Calculations on the etch step Br2(g) → Br (on a further Ge and a further Ge) + Br (on the site's own Ge), with the surface's Ge-Ge parted, and Ge-F formed (the first reaction of Br2 near the Ge-Ge back bond of (*Ge)2GeF2; once the site has reacted with 1 F2) on Ge(100)-(2×1), with one F on each dimer atom (1.28 nm² cell) with r2SCAN+rVV10 (remark: this method missed its lab check on barriers; another bond may react more easily) yield an activation energy Ea with respect to the adsorbed reactant state of 0.43 eV, a transition-state energy relative to the separated reactants of 0.10 eV, an Ea,rev of 1.64 eV and an overall energy barrier (largest rise from any state to a later one) of 0.43 eV.